Relaxed structures from a DFT study of iPrOH adsorbed on Si(111), with one Cl on each top Si atom

They can include metastable forms and reference structures, such as a clean host or a free molecule. Learned potentials proposed many of the starting structures, and made any amorphous part.

A slab (C3Cl9H17OSi54), relaxed in r2SCAN+rVV10 with the first 27 atoms held:
84
Lattice="11.531 0 0 -5.7655 9.9862 0 0 0 32" pbc="T T F"
H 1.921 1.11 5
H 5.765 1.11 5
H 9.609 1.11 5
H 0 4.439 5
H 3.843 4.439 5
H 7.687 4.439 5
H -1.922 7.767 5
H 1.921 7.767 5
H 5.765 7.767 5
Si 1.922 1.11 6.495
Si 5.766 1.11 6.495
Si 9.609 1.11 6.495
Si 0 4.438 6.495
Si 3.844 4.438 6.495
Si 7.687 4.438 6.495
Si -1.922 7.767 6.495
Si 1.922 7.767 6.495
Si 5.766 7.767 6.495
Si 0 0 7.28
Si 3.844 0 7.28
Si 7.687 0 7.28
Si -1.922 3.329 7.28
Si 1.922 3.329 7.28
Si 5.766 3.329 7.28
Si -3.844 6.657 7.28
Si 0 6.657 7.28
Si 3.844 6.657 7.28
Si 0 0 9.629
Si 3.846 0 9.628
Si 7.687 -0.001 9.629
Si -1.921 3.328 9.629
Si 1.922 3.328 9.629
Si 5.766 3.328 9.629
Si -3.843 6.657 9.628
Si 0 6.658 9.628
Si 3.844 6.656 9.629
Si 0.001 2.218 10.416
Si 3.845 2.218 10.415
Si 7.688 2.218 10.415
Si -1.921 5.547 10.415
Si 1.921 5.548 10.413
Si 5.767 5.547 10.415
Si -3.841 8.877 10.413
Si 0.001 8.876 10.418
Si 3.844 8.875 10.415
Si 0.002 2.219 12.772
Si 3.845 2.216 12.769
Si 7.688 2.217 12.771
Si -1.919 5.546 12.771
Si 1.923 5.545 12.767
Si 5.765 5.543 12.771
Si -3.84 8.877 12.767
Si 0.002 8.875 12.776
Si 3.842 8.877 12.77
Si 1.924 1.108 13.542
Si 5.766 1.109 13.544
Si 9.611 1.109 13.542
Si 0.003 4.437 13.544
Si 3.843 4.434 13.54
Si 7.691 4.436 13.539
Si -1.921 7.764 13.544
Si 1.924 7.762 13.543
Si 5.768 7.766 13.527
Cl 1.928 1.111 15.604
Cl 5.765 1.117 15.606
Cl 9.611 1.104 15.605
Cl 0.006 4.439 15.604
Cl 7.696 4.431 15.602
Cl 3.825 4.462 15.595
Cl -1.924 7.764 15.605
Cl 1.922 7.758 15.608
Cl 5.791 7.788 15.596
H 5.792 5.555 17.474
H 3.993 6.93 17.641
O 3.981 6.185 18.252
C 5.334 5.758 18.451
H 6.149 7.761 18.592
H 4.684 3.721 18.688
C 5.263 4.466 19.235
C 6.143 6.83 19.163
H 7.179 6.511 19.294
H 6.263 4.069 19.413
H 5.713 7.035 20.145
H 4.779 4.638 20.198

A slab (C3Cl9H17OSi54), relaxed in r2SCAN+rVV10 with the first 27 atoms held:
84
Lattice="11.531 0 0 -5.7655 9.9862 0 0 0 32" pbc="T T F"
H 1.921 1.11 5
H 5.765 1.11 5
H 9.609 1.11 5
H 0 4.439 5
H 3.843 4.439 5
H 7.687 4.439 5
H -1.922 7.767 5
H 1.921 7.767 5
H 5.765 7.767 5
Si 1.922 1.11 6.495
Si 5.766 1.11 6.495
Si 9.609 1.11 6.495
Si 0 4.438 6.495
Si 3.844 4.438 6.495
Si 7.687 4.438 6.495
Si -1.922 7.767 6.495
Si 1.922 7.767 6.495
Si 5.766 7.767 6.495
Si 0 0 7.28
Si 3.844 0 7.28
Si 7.687 0 7.28
Si -1.922 3.329 7.28
Si 1.922 3.329 7.28
Si 5.766 3.329 7.28
Si -3.844 6.657 7.28
Si 0 6.657 7.28
Si 3.844 6.657 7.28
Si 0.001 0 9.629
Si 7.688 0 9.629
Si -1.921 3.329 9.629
Si 1.922 3.328 9.629
Si 5.766 3.329 9.629
Si -3.844 6.657 9.629
Si 0 6.658 9.627
Si 3.843 6.658 9.628
Si -1.922 9.985 9.629
Si 0.001 2.218 10.416
Si 3.845 2.218 10.414
Si 7.689 2.218 10.415
Si -1.92 5.548 10.414
Si 1.921 5.548 10.412
Si 5.765 5.548 10.414
Si -3.843 8.876 10.417
Si 0.001 8.876 10.416
Si 3.845 8.876 10.417
Si 0.001 2.218 12.773
Si 3.845 2.216 12.769
Si 7.69 2.219 12.77
Si -1.919 5.548 12.767
Si 1.92 5.549 12.767
Si 5.772 5.546 12.769
Si -3.842 8.875 12.773
Si 0 8.875 12.771
Si 3.846 8.876 12.774
Si 1.923 1.109 13.544
Si 5.769 1.108 13.539
Si 9.611 1.109 13.544
Si 0.001 4.437 13.542
Si 3.844 4.439 13.526
Si 7.693 4.437 13.541
Si -1.92 7.765 13.545
Si 1.924 7.766 13.542
Si 5.768 7.764 13.544
Cl 1.927 1.111 15.606
Cl 5.77 1.106 15.602
Cl 9.606 1.114 15.606
Cl -0.002 4.439 15.603
Cl 3.819 4.429 15.595
Cl 7.68 4.467 15.596
Cl -1.921 7.763 15.605
Cl 1.926 7.763 15.604
Cl 5.775 7.765 15.608
H 5.741 3.323 17.508
H 5.445 5.579 17.638
O 6.103 5.223 18.245
C 5.791 3.844 18.474
H 3.649 4.147 18.599
H 7.88 3.395 18.733
C 4.456 3.699 19.184
H 4.211 2.646 19.339
C 6.942 3.276 19.276
H 6.785 2.215 19.474
H 7.028 3.799 20.23
H 4.49 4.197 20.155

A slab (C3Cl9H17OSi54), relaxed in r2SCAN+rVV10 with the first 27 atoms held:
84
Lattice="11.531 0 0 -5.7655 9.9862 0 0 0 32" pbc="T T F"
H 1.921 1.11 5
H 5.765 1.11 5
H 9.609 1.11 5
H 0 4.439 5
H 3.843 4.439 5
H 7.687 4.439 5
H -1.922 7.767 5
H 1.921 7.767 5
H 5.765 7.767 5
Si 1.922 1.11 6.495
Si 5.766 1.11 6.495
Si 9.609 1.11 6.495
Si 0 4.438 6.495
Si 3.844 4.438 6.495
Si 7.687 4.438 6.495
Si -1.922 7.767 6.495
Si 1.922 7.767 6.495
Si 5.766 7.767 6.495
Si 0 0 7.28
Si 3.844 0 7.28
Si 7.687 0 7.28
Si -1.922 3.329 7.28
Si 1.922 3.329 7.28
Si 5.766 3.329 7.28
Si -3.844 6.657 7.28
Si 0 6.657 7.28
Si 3.844 6.657 7.28
Si 0 0 9.629
Si 3.845 -0.001 9.629
Si -1.921 3.328 9.628
Si 1.922 3.328 9.629
Si 5.767 3.329 9.629
Si -3.843 6.657 9.629
Si 0 6.658 9.628
Si 3.844 6.657 9.628
Si 1.922 9.985 9.628
Si 0.001 2.219 10.416
Si 3.845 2.218 10.414
Si 7.688 2.217 10.413
Si -1.921 5.547 10.414
Si 1.922 5.548 10.413
Si 5.766 5.548 10.416
Si -3.842 8.876 10.414
Si 0.001 8.876 10.418
Si 3.844 8.876 10.415
Si 0.001 2.219 12.772
Si 3.845 2.216 12.77
Si 7.69 2.22 12.766
Si -1.919 5.548 12.769
Si 1.921 5.549 12.768
Si 5.771 5.548 12.772
Si -3.841 8.877 12.77
Si 0.001 8.876 12.776
Si 3.844 8.878 12.77
Si 1.923 1.109 13.541
Si 5.77 1.111 13.542
Si 9.61 1.11 13.543
Si 0.001 4.438 13.542
Si 3.844 4.437 13.529
Si 7.694 4.436 13.54
Si -1.921 7.765 13.544
Si 1.925 7.766 13.544
Si 5.767 7.769 13.538
Cl 1.926 1.108 15.604
Cl 5.773 1.107 15.607
Cl 9.607 1.11 15.603
Cl -0.003 4.439 15.603
Cl 3.819 4.438 15.597
Cl 7.683 4.404 15.595
Cl -1.93 7.757 15.606
Cl 1.93 7.761 15.606
Cl 5.772 7.781 15.601
H 5.733 5.586 17.394
H 5.591 3.35 17.803
O 6.245 3.816 18.334
C 5.848 5.191 18.412
H 7.908 5.802 18.53
H 3.738 4.766 18.652
C 4.528 5.335 19.149
C 6.982 5.926 19.093
H 4.215 6.381 19.184
H 6.759 6.991 19.166
H 7.135 5.531 20.099
H 4.624 4.963 20.171

A slab (C3Cl9H17OSi54), relaxed in r2SCAN+rVV10 with the first 27 atoms held:
84
Lattice="11.531 0 0 -5.7655 9.9862 0 0 0 32" pbc="T T F"
H 1.921 1.11 5
H 5.765 1.11 5
H 9.609 1.11 5
H 0 4.439 5
H 3.843 4.439 5
H 7.687 4.439 5
H -1.922 7.767 5
H 1.921 7.767 5
H 5.765 7.767 5
Si 1.922 1.11 6.495
Si 5.766 1.11 6.495
Si 9.609 1.11 6.495
Si 0 4.438 6.495
Si 3.844 4.438 6.495
Si 7.687 4.438 6.495
Si -1.922 7.767 6.495
Si 1.922 7.767 6.495
Si 5.766 7.767 6.495
Si 0 0 7.28
Si 3.844 0 7.28
Si 7.687 0 7.28
Si -1.922 3.329 7.28
Si 1.922 3.329 7.28
Si 5.766 3.329 7.28
Si -3.844 6.657 7.28
Si 0 6.657 7.28
Si 3.844 6.657 7.28
Si 0.002 0.001 9.628
Si 3.844 0.001 9.628
Si 7.688 0.001 9.628
Si -1.921 3.329 9.629
Si 1.923 3.329 9.628
Si 5.767 3.329 9.629
Si -3.843 6.658 9.629
Si 0 6.658 9.628
Si 3.845 6.658 9.628
Si 0.001 2.219 10.416
Si 3.845 2.22 10.416
Si 7.689 2.22 10.416
Si -1.921 5.548 10.416
Si 1.923 5.548 10.413
Si 5.768 5.548 10.415
Si -3.842 8.877 10.417
Si 0.001 8.878 10.413
Si 3.846 8.877 10.413
Si 0.003 2.22 12.771
Si 3.845 2.221 12.771
Si 7.69 2.22 12.771
Si -1.919 5.549 12.771
Si 1.924 5.544 12.768
Si 5.768 5.549 12.77
Si -3.84 8.88 12.773
Si -0.001 8.88 12.767
Si 3.849 8.879 12.768
Si 1.925 1.112 13.546
Si 5.768 1.112 13.541
Si 9.612 1.111 13.542
Si 0.002 4.438 13.543
Si 3.848 4.44 13.541
Si 7.69 4.439 13.542
Si -1.919 7.767 13.543
Si 1.924 7.767 13.523
Si 5.77 7.767 13.54
Cl 1.926 1.12 15.605
Cl 5.768 1.113 15.603
Cl 9.614 1.109 15.603
Cl 0.011 4.436 15.604
Cl 3.831 4.447 15.602
Cl 7.69 4.44 15.603
Cl -1.908 7.768 15.605
Cl 1.923 7.79 15.595
Cl 5.768 7.765 15.603
H 1.86 5.698 17.363
H 3.722 7.248 17.941
O 1.905 5.212 18.194
H 1.306 7.866 18.543
H 4.456 5.803 18.656
C 3.769 6.631 18.844
C 2.384 6.112 19.197
C 1.392 7.238 19.435
H 4.176 7.247 19.648
H 0.405 6.835 19.666
H 2.449 5.494 20.098
H 1.711 7.876 20.262
